Simulation summary

[EAM (force field)] NiPt2Co4 (C2/m): G_VRH = 56.50 GPa, Young's modulus (Voigt–Reuss–Hill average) = 154.3 GPa, VRH Poisson's ratio = 0.365, longitudinal wave speed cL in a polycrystal = 4.452 km/s, polycrystalline shear wave velocity = 2.050 km/s, Debye temperature (elastic) = 299.7 K